DFT results

r2SCAN+rVV10 run on w-Al0.67Sc0.33N(0001) capacitor (Pt(111) electrodes, shorted, V = 0), 8 cation planes thick, ordered alloy with zigzag chains of the rarer cation, fcc Pt strained to fit the film, abrupt single-domain model, with Ru in place of the metal of the electrode's first plane at its top interface, polarized toward the top interface, at the interface that the polarization points away from (remark: not checked against measurements) finished: areal density of contacts from the film's N to the electrode's Pt = 10.9 per nm², shortest length of contacts from the film's N to the electrode's Pt = 2.09 Å, mean length of contacts from the film's N to the electrode's Pt = 2.12 Å, areal density of contacts from the film's Sc to the electrode's Pt = 14.5 per nm², shortest length of contacts from the film's Sc to the electrode's Pt = 2.65 Å, mean length of contacts from the film's Sc to the electrode's Pt = 3.31 Å